Simulation summary

LDA predicts that Ta$_{4}$Mn$_{6}$NiAu [P$\bar{3}$m1] (remark: doubtful: it includes the strain energy of another functional's geometry) has an energy of mixing ΔE$_{mix}$ (reference states: Ta$_{2}$Mn$_{3}$Au and Ta$_{2}$Mn$_{3}$Ni, both in space group P63/mmc) of 8.963 meV per atom.